Simulation summary

Gd3Be4ScAl4O16 [#6]
functional: r2SCAN meta-GGA
rigidity modulus: 82 GPa
Young modulus: 214 GPa

AgSbO3 [#12]
functional: r2SCAN meta-GGA
rigidity modulus: 24 GPa
Young modulus: 67 GPa

K2CuV2O6(O2) [#7]
functional: r2SCAN+U
rigidity modulus: 16 GPa
Young modulus: 42 GPa

Ni8Cu3Ga4Ge2Si2 [Amm2]
functional: r2SCAN meta-GGA
rigidity modulus: 68 GPa
Young modulus: 178 GPa